Within r²SCAN, the Bi_Zn defect in B4 ZnO is found to have a Bader charge of the Bi atom (defect charge +1) of 1.85 e. The Bi_Ga defect in cubic GaAs was studied in r²SCAN, where its Bader charge of the Bi atom (defect charge +2) equals 0.60 e, its Bader charge of the Bi atom (defect charge +1) equals 0.64 e and its Bader charge of the Bi atom (defect charge 0) equals 0.68 e. The Bi_La defect in A-type La₂O₃ was studied in r²SCAN (remark: this charge state isn't settled), where its Bader charge of the Bi atom (defect charge +2) equals 2.49 e. Substitutional bismuth on the aluminum site in CuAu-I Ga0.5Al0.5As (atomically ordered alloy) was studied in r²SCAN, where its Bader charge of the Bi atom (defect charge +2) equals 0.61 e, its Bader charge of the Bi atom (defect charge +1) equals 0.66 e and its Bader charge of the Bi atom (defect charge 0) equals 0.70 e.